First-principles data

Within r2SCAN+rVV10, a free-standing (001) film of 5 cation layers cut from polar orthorhombic (Pca21) HfO2 (polar axis c, bare, faces named by its polarization as cut) (remark: this method missed its lab check; the film left that phase as it relaxed, and what it became depends on the search) is found to have an expansion (+) or contraction (−) of the 1–2 cation layer spacing relative to bulk (numbering starts at the face the polarization points toward) of 5.2 %, an expansion (+) or contraction (−) of the 2–3 cation layer spacing relative to bulk (numbering starts at the face the polarization points toward) of 5.2 %, an expansion (+) or contraction (−) of the 3–4 cation layer spacing relative to bulk (numbering starts at the face the polarization points toward) of 4.2 % and an expansion (+) or contraction (−) of the 4–5 cation layer spacing relative to bulk (numbering starts at the face the polarization points toward) of 8.4 %.

Within r2SCAN+rVV10, a free-standing (011) film of 8 cation layers cut from non-polar orthorhombic (Pbcn) ZrO2 (indexed on a 5.0 × 5.6 × 5.2 Å cell, with 2 H2O taken up on each face per 38 Å² cell) (remark: not checked against measurements; the Pbcn crystal isn't quite a minimum; it may have no barrier to the lower form; only metastable) is found to have a (d_1,2 − d_bulk)/d_bulk for cation planes numbered from the surface (mean over both sides of the slab) of -4.2 %, a (d_2,3 − d_bulk)/d_bulk for cation planes numbered from the surface (mean over both sides of the slab) of 0.4 %, a (d_3,4 − d_bulk)/d_bulk for cation planes numbered from the surface (mean over both sides of the slab) of -0.3 % and a (d_4,5 − d_bulk)/d_bulk for cation planes numbered from the surface (mean over both sides of the slab) of 0.3 %.

Within r2SCAN+rVV10, an antipolar Pbca Hf0.5Zr0.5O2 (211) slab in vacuum (3 cation layers) (clean slab, Hf and Zr on alternating planes, indexed to a 10.0 × 5.2 × 5.1 Å bulk cell) (remark: this method missed its lab check) is found to have a (d_1,2 − d_bulk)/d_bulk for cation planes numbered from the surface (mean over both sides of the slab) of 0.5 %.

a substrate-free ultrathin film of anatase-type TiO2 (parent space group I41/amd, (112) orientation, 6 cation layers) (3 H2O adsorbed on each surface per 29 Å² cell) was studied in r2SCAN+rVV10 (remark: not checked against measurements), where its (d_1,2 − d_bulk)/d_bulk for cation planes numbered from the surface (mean over both sides of the slab) equals -0.8 %, its (d_2,3 − d_bulk)/d_bulk for cation planes numbered from the surface (mean over both sides of the slab) equals 0.0 % and its (d_3,4 − d_bulk)/d_bulk for cation planes numbered from the surface (mean over both sides of the slab) equals -0.3 %.